DFT results

Within r2SCAN+rVV10, tetragonal Zn₂BaSb₂ (space group No. 139) is found to have a mass density of 6.26 g/cm^3, an E_hull (compound itself excluded from the hull) of 55 meV per atom, an atomisation energy per atom of 2.85 eV/atom and a total density of states (TDOS) at E_F of 0.06 per eV per atom.
Within DD-r2SCANH with spin-orbit coupling, rhombohedral GaTaB₂O₆ (space group No. 148) is found to have an E_g^dir − E_g (DD-r2SCANH) of 0.32 eV.